Simulation summary

| Compound | Space group | Theory | Result |
|---|---|---|---|
| Ce2PaO6 | #164 | r2SCAN | electrons per atom (filled shells, Pa 5f) 1.5; band centre from the Fermi level (filled shells, Pa 5f) -4.16 eV; electrons per atom (filled shells, O 2p) 4.6; band centre from the Fermi level (filled shells, O 2p) -4.29 eV |
| V5Zn2Ga2 | #12 | r2SCAN | electrons per atom (filled shells, Ga 4p) 2.9; band centre from the Fermi level (filled shells, Ga 4p) -3.18 eV |
| Cu6GaGe | #187 | r2SCAN | electrons per atom (filled shells, Ge 4s) 1.6; band centre from the Fermi level (filled shells, Ge 4s) -9.15 eV; electrons per atom (filled shells, Ge 4p) 3.4; band centre from the Fermi level (filled shells, Ge 4p) -4.32 eV |
| Ti2SbSe2 | R-3m | r²SCAN+rVV10 | electrons per atom (filled shells, Ti 3d) 2.8; band centre from the Fermi level (filled shells, Ti 3d) -2.52 eV; electrons per atom (filled shells, Sb 5s) 1.6; band centre from the Fermi level (filled shells, Sb 5s) -9.95 eV; electrons per atom (filled shells, Sb 5p) 3.8; band centre from the Fermi level (filled shells, Sb 5p) -3.22 eV |